{"formula": "wurtzite AlN with Mg on 12.5% of the cation sites and Hf on 12.5% of the cation sites, with the dopants filling whole columns along c", "case": "stress-free, Al36Mg6Hf6N48 cell, single domain", "xc": "hybrid DFT (HSE06)", "remark": "not checked against measurements", "elastic tensor component C11 [GPa]": 339, "elastic tensor component C12 [GPa]": 145, "elastic tensor component C13 [GPa]": 117, "elastic tensor component C33 [GPa]": 285, "elastic tensor component C44 [GPa]": 111}
{"formula": "Be-Si co-doped wurtzite AlN with 4.17% Be and 4.17% Si on the cation sites", "case": "unstressed single-domain crystal, disorder represented by a single Al44Be2Si2N48 quasirandom cell", "xc": "DFT-PBEsol", "remark": "not checked against measurements", "elastic tensor component C11 [GPa]": 380, "elastic tensor component C12 [GPa]": 135, "elastic tensor component C13 [GPa]": 106, "elastic tensor component C33 [GPa]": 356, "elastic tensor component C44 [GPa]": 112}
{"formula": "polar orthorhombic (Pca21) ZrO2 with Y on 6.25% of the cation sites and Nb on 6.25% of the cation sites", "case": "(001) film with ε_xx = ε_yy = 0% in the film plane, one quasirandom Zr28Y2Nb2O64 supercell, monodomain, index 1 for the long axis, index 3 for the polarization direction relative to fluorite", "xc": "DFT (LDA)", "remark": "not checked against measurements", "elastic tensor component C11 [GPa]": 390, "elastic tensor component C22 [GPa]": 386, "elastic tensor component C33 [GPa]": 365, "elastic tensor component C23 [GPa]": 131, "elastic tensor component C13 [GPa]": 126, "elastic tensor component C12 [GPa]": 161}
{"formula": "Ca-Zr co-doped wurtzite AlN with 8.33% Ca and 8.33% Zr on the cation sites", "case": "(0001) film, equibiaxial strain +1%, one SQS realization (Al40Ca4Zr4N48), single polarization domain", "xc": "r2SCAN+rVV10", "remark": "not checked against measurements", "elastic tensor component C11 [GPa]": 315, "elastic tensor component C12 [GPa]": 129, "elastic tensor component C13 [GPa]": 115, "elastic tensor component C33 [GPa]": 266, "elastic tensor component C44 [GPa]": 104}